{"formula": "clean (110) facet of W", "case": "reaction [C3H8N]* + HfCl4 → Cl* + [C3H8N]HfCl3* at a full inhibitor layer of trimethylamine (bound by NMe3 → C3H8N* + ½ H2; 3.4 per nm²), surface cell area 1.48 nm²", "xc": "optB88-vdW//r²SCAN+rVV10", "remark": "not checked against measurements; includes a rearrangement of the surface; the top may be a constrained point on the way into the layer", "transition-state energy (relative to the separated reactants) [eV]": -0.13, "activation barrier (from the adsorbed state) [eV]": 0.43}